Calculated properties

With RPBE//r²SCAN+rVV10, we obtain for the etch step (*Ge)Si(OH)3 + H2O(g) → *GeH + Si(OH)4(g) (H2O breaking the last Si-Ge back bond; once the site has reacted with 2 H2O) on H-terminated Si0.5Ge0.5(100)-(2×1) with one H per dimer atom (Si center with bond distances of 1.63, 1.64 and 1.64 Å to O and 2.39 Å to Ge before reaction, 2.39 Å bond cleaved, 1.22 nm² simulation cell) (remark: r2SCAN+rVV10 missed its lab check on barriers; one random arrangement of the alloy) an activation energy from the adsorbed state of 1.15 eV and a barrier height relative to the separated reactants of 0.99 eV. With HSE06-D3(BJ)//r²SCAN+rVV10, we obtain for the etch step F2(g) → F (on a further Si and a further Si) + F (on a further Si), with the surface's Si-Si parted (the first reaction of F2 near the Ge-Si back bond of (*Si)GeF3; once the site has reacted with 2 F2; Ge in place of the reacting Si atom) on Si(100) 2×1 with both atoms of every dimer bearing one F (in-plane supercell area: 1.18 nm2) (remark: r2SCAN+rVV10 missed its lab check on barriers; another bond may react more easily; the saddle may be that of another motion) an activation energy from the adsorbed state of 0.10 eV, a TS energy relative to separated reactants of 0.05 eV, an E_a,rev of 5.42 eV and an overall barrier height, max(E_j − E_i) for state j after state i of 0.10 eV.